First-principles data

- Al2PSb in P3m1: revPBE (remark: doubtful: it includes the strain energy of another functional's geometry) formation energy per atom -0.31 eV/atom
- Mo2ZrCN2 in P3m1: PET-OMat-S (machine-learned potential) formation energy per atom -0.54 eV/atom
- HfZr2C3 in I4/mmm: GGA-PBEsol formation energy per atom -0.96 eV/atom
- rosiaite (lead metaantimonate): r2SCAN meta-GGA (remark: doubtful: it includes the strain energy of another functional's geometry) formation energy per atom -1.64 eV/atom